DFT results

A free-standing 2D crystal of SSeZr (isotropic in-plane strain of +1.6%) was studied in HSE06@PBE, where its theoretical band-gap energy equals 1.75 eV. A free-standing 2D crystal of ordered TiSe0.25S1.75 (uniaxial Δa/a0 = +1.5%, with a the shortest lattice vector) was studied in HSEsol (remark: doubtful: the cells may differ in a second way, such as a distortion that only some of them made, so their differences needn't come from the stated change), where its theoretical band-gap energy equals 0.53 eV.